Pd2Mg2La3Si4 (space group Immm, No. 71)
functional: DFT-r2SCAN
elastic stiffness constant C44: 45.3 GPa
elastic stiffness constant C55: 42.1 GPa
elastic stiffness constant C66: 43.8 GPa